Computed values

compound & space group & functional & result \\
\hline
Ti2FeRu4RhB2 & P2/m & r2SCAN & Rh-site V$_{zz}$ 4.95 ×10²¹ V/m²; η of the EFG at Rh 0.52 \\
BaBiP & Cmcm & r2SCAN+rVV10 & Ba-site V$_{zz}$ 2.02 ×10²¹ V/m²; η of the EFG at Ba 0.16; Ba quadrupolar coupling constant C$_Q$ (absolute value) 11.5 MHz; highest pure quadrupole resonance frequency of barium 5.80 MHz; Bi-site V$_{zz}$ -90.5 ×10²¹ V/m²; η of the EFG at Bi 0.11 \\
WMn4Ru & F-43m & r2SCAN & Ru-site V$_{zz}$ -1.45 ×10²¹ V/m²; η of the EFG at Ru 0.00; Ru quadrupolar coupling constant C$_Q$ (absolute value) 16.2 MHz; highest pure quadrupole resonance frequency of ruthenium 4.85 MHz \\
tetragonal Sc$_2$PdGe$_2$ & P4/mbm & r2SCAN & Sc-site V$_{zz}$ -1.95 ×10²¹ V/m²; η of the EFG at Sc 0.02; Sc quadrupolar coupling constant C$_Q$ (absolute value) 10.4 MHz; highest pure quadrupole resonance frequency of scandium 2.23 MHz; Pd-site V$_{zz}$ -3.99 ×10²¹ V/m²; η of the EFG at Pd 0.00 \\
monoclinic BiGaRh$_2$S$_6$ & P2$_1$/m & r2SCAN & Bi-site V$_{zz}$ -41.3 ×10²¹ V/m²; η of the EFG at Bi 0.91; Bi quadrupolar coupling constant C$_Q$ (absolute value) 422 MHz; highest pure quadrupole resonance frequency of bismuth 65.3 MHz; Ga-site V$_{zz}$ -5.48 ×10²¹ V/m²; η of the EFG at Ga 0.91 \\
rhombohedral Y2Fe17N3 & R-3m & r2SCAN & Y-site V$_{zz}$ 5.31 ×10²¹ V/m²; η of the EFG at Y 0.00; N-site V$_{zz}$ -1.68 ×10²¹ V/m²; η of the EFG at N 0.09; N quadrupolar coupling constant C$_Q$ (absolute value) 0.831 MHz; highest pure quadrupole resonance frequency of nitrogen 0.642 MHz \\
hexagonal Ba$_3$Sr$_2$InAl$_5$ & P$\bar{6}$m2 & r2SCAN & Sr-site V$_{zz}$ 1.51 ×10²¹ V/m²; η of the EFG at Sr 0.00; Sr quadrupolar coupling constant C$_Q$ (absolute value) 11.1 MHz; highest pure quadrupole resonance frequency of strontium 1.85 MHz \\
tetragonal ZrS$_2$ & I4/m & r2SCAN+rVV10 & Zr-site V$_{zz}$ 2.41 ×10²¹ V/m²; η of the EFG at Zr 0.42; Zr quadrupolar coupling constant C$_Q$ (absolute value) 10.3 MHz; highest pure quadrupole resonance frequency of zirconium 2.98 MHz \\
trigonal Bi$_4$SiSe$_7$ & P$\bar{3}$m1 & r2SCAN+rVV10 & Si-site V$_{zz}$ 0.152 ×10²¹ V/m²; η of the EFG at Si 0.00 \\
monoclinic Sr$_2$FeF$_7$ & P2$_1$/c & r2SCAN+U & Fe-site V$_{zz}$ -1.87 ×10²¹ V/m²; η of the EFG at Fe 0.43 \\
triclinic SrAg$_2$SnSe$_3$S & P1 & r2SCAN+rVV10 & S-site V$_{zz}$ 11.2 ×10²¹ V/m²; η of the EFG at S 0.68; S quadrupolar coupling constant C$_Q$ (absolute value) 18.7 MHz; highest pure quadrupole resonance frequency of sulfur 10.1 MHz \\
tetragonal MgZrBi$_2$ & P4/mmm & r2SCAN+rVV10 & Mg-site V$_{zz}$ -1.99 ×10²¹ V/m²; η of the EFG at Mg 0.00; Mg quadrupolar coupling constant C$_Q$ (absolute value) 9.59 MHz; highest pure quadrupole resonance frequency of magnesium 2.88 MHz; Zr-site V$_{zz}$ 0.92 ×10²¹ V/m²; η of the EFG at Zr 0.00 \\
TiTa6Ru2 & C2/m & r2SCAN & Ti-site V$_{zz}$ 0.86 ×10²¹ V/m²; η of the EFG at Ti 0.28; Ti quadrupolar coupling constant C$_Q$ (absolute value) 5.16 MHz; highest pure quadrupole resonance frequency of titanium 1.10 MHz; Ru-site V$_{zz}$ 6.00 ×10²¹ V/m²; η of the EFG at Ru 0.17 \\
orthorhombic TlFeUSe$_3$ & Cmcm & r2SCAN+rVV10 & Tl-site V$_{zz}$ 3.76 ×10²¹ V/m²; η of the EFG at Tl 0.16; Fe-site V$_{zz}$ -9.28 ×10²¹ V/m²; η of the EFG at Fe 0.32 \\
trigonal Sr$_2$NiCu$_3$Si$_2$ & P3m1 & r2SCAN & Ni-site V$_{zz}$ 4.75 ×10²¹ V/m²; η of the EFG at Ni 0.00; Ni quadrupolar coupling constant C$_Q$ (absolute value) 18.6 MHz; highest pure quadrupole resonance frequency of nickel 9.30 MHz \\
Zr2VZnN & P4/mmm & r2SCAN & N-site V$_{zz}$ -1.63 ×10²¹ V/m²; η of the EFG at N 0.00; N quadrupolar coupling constant C$_Q$ (absolute value) 0.805 MHz; highest pure quadrupole resonance frequency of nitrogen 0.604 MHz \\
monoclinic CrNi$_6$Rh$_2$ & C2/m & r2SCAN & Cr-site V$_{zz}$ 1.75 ×10²¹ V/m²; η of the EFG at Cr 0.14; Cr quadrupolar coupling constant C$_Q$ (absolute value) 6.35 MHz; highest pure quadrupole resonance frequency of chromium 3.19 MHz; Rh-site V$_{zz}$ -2.34 ×10²¹ V/m²; η of the EFG at Rh 0.26 \\
orthorhombic Y$_4$Au$_3$Si & Pmm2 & r2SCAN & Si-site V$_{zz}$ -1.65 ×10²¹ V/m²; η of the EFG at Si 0.39 \\
tetragonal Mg$_2$ZrRh$_4$Ge & P4/mmm & r2SCAN & Ge-site V$_{zz}$ -0.01 ×10²¹ V/m² \\
tetragonal Mg$_5$PdAl & P4/mmm & r2SCAN & Al-site V$_{zz}$ -0.61 ×10²¹ V/m²; η of the EFG at Al 0.00; Al quadrupolar coupling constant C$_Q$ (absolute value) 2.15 MHz; highest pure quadrupole resonance frequency of aluminum 0.645 MHz \\
Ca5BC4Cl3 & Cmcm & r2SCAN & B-site V$_{zz}$ -3.33 ×10²¹ V/m²; η of the EFG at B 0.04; B quadrupolar coupling constant C$_Q$ (absolute value) 3.27 MHz; highest pure quadrupole resonance frequency of boron 1.63 MHz \\
hexagonal SrAu$_3$Bi$_3$ & P6$_3$/m & r2SCAN+rVV10 & Sr-site V$_{zz}$ -1.57 ×10²¹ V/m²; η of the EFG at Sr 0.00; Sr quadrupolar coupling constant C$_Q$ (absolute value) 11.6 MHz; highest pure quadrupole resonance frequency of strontium 1.93 MHz; Bi-site V$_{zz}$ -43.3 ×10²¹ V/m²; η of the EFG at Bi 0.59 \\
Sc4SnCBi & Cmcm & r2SCAN & Sn-site V$_{zz}$ -4.89 ×10²¹ V/m²; η of the EFG at Sn 0.02; C-site V$_{zz}$ 0.36 ×10²¹ V/m²; η of the EFG at C 0.06; Bi-site V$_{zz}$ -11.3 ×10²¹ V/m²; η of the EFG at Bi 0.11 \\
monoclinic C$_4$H$_{12}$Cu$_2$F$_4$N$_2$O$_4$ & C2/c & r2SCAN+rVV10 & N-site V$_{zz}$ -9.56 ×10²¹ V/m²; η of the EFG at N 0.49; N quadrupolar coupling constant C$_Q$ (absolute value) 4.73 MHz; highest pure quadrupole resonance frequency of nitrogen 4.12 MHz; Cu-site V$_{zz}$ -19.9 ×10²¹ V/m²; η of the EFG at Cu 0.09 \\